Computed values

With PBE, we obtain for YMnBi2 (I4/mmm) (+1.5% biaxial strain parallel to (100)) a cell length c of 21.51 Å, a ρ_calc of 8.792 g/cm3, an average nearest-neighbor distance of 3.047 Å, a minimum distance from Mn to its nearest neighbors of 2.891 Å, a maximum first-shell Mn–neighbour separation r_max of 3.571 Å and an εzz (z normal to the (100) plane) of -1.322 %.
With PBEsol, we obtain for CdPbSeTe (P3m1) (remark: doubtful) a cell length c of 7.825 Å.
Calculations on Pb2SnTiO6 (I4/m) (+1% biaxial strain in the (100) plane) with PBE yield a cell length c of 8.246 Å, a ρ_calc of 8.407 g/cm3, an average nearest-neighbor distance of 2.133 Å, a minimum distance from Sn to its nearest neighbors of 2.087 Å, a maximum first-shell Sn–neighbour separation r_max of 2.112 Å and an εzz (z normal to the (100) plane) of -0.859 %.
Calculations on Sc5N4P (R-3m) (+1.5% biaxial strain parallel to (11-20)) with PBE yield a cell length c of 42.43 Å, a ρ_calc of 4.002 g/cm3, an average nearest-neighbor distance of 2.273 Å, a minimum distance from P to its nearest neighbors of 2.680 Å, a maximum first-shell P–neighbour separation r_max of 2.685 Å and an εzz (z normal to the (11-20) plane) of -1.022 %.
With PBE, we obtain for Mg2SnGeO6 (R3) (+1% biaxial strain parallel to (11-20)) a cell length c of 13.94 Å, a ρ_calc of 5.150 g/cm3, an average nearest-neighbor distance of 1.981 Å, a minimum distance from O to its nearest neighbors of 1.899 Å, a maximum first-shell O–neighbour separation r_max of 2.202 Å and an εzz (z normal to the (11-20) plane) of -0.691 %.
With PBEsol, we obtain for HfMo2N3 (P-3m1) (remark: doubtful) a cell length c of 17.16 Å and a mean distance between the hafnium site and the 6 closest atoms of 2.242 Å.
With PBEsol, we obtain for MnSn2 (I4/mcm) (-1.5% biaxial strain in the (100) plane) a cell length c of 5.240 Å, a ρ_calc of 8.851 g/cm3, an average nearest-neighbor distance of 2.701 Å, a minimum distance from Sn to its nearest neighbors of 2.741 Å, a maximum first-shell Sn–neighbour separation r_max of 3.455 Å and an εzz (z normal to the (100) plane) of 0.729 %. As measured, unstrained MnSn2 (CuAl2 type, I4/mcm) has a = 6.66, c = 5.44 Å (X-ray diffraction).
With PBE, we obtain for WMoSb2 (P-6m2) (+0.8% biaxial strain in the (10-10) plane) a cell length c of 7.313 Å, a ρ_calc of 10.77 g/cm3, an average nearest-neighbor distance of 2.749 Å, a minimum distance from Sb to its nearest neighbors of 2.748 Å, a maximum first-shell Sb–neighbour separation r_max of 2.759 Å and an εzz (z normal to the (10-10) plane) of -0.892 %.